SiH4(ads) on freestanding ML-WSe2, not dissociated, surface concentration 0.66E14 cm-2 by r²SCAN+rVV10 -> shortest nonbonded distance from Si of the adsorbed species to Se of the substrate surface 3.56 Å, largest change in d(Si–H) from the free to the adsorbed molecule 0.002 Å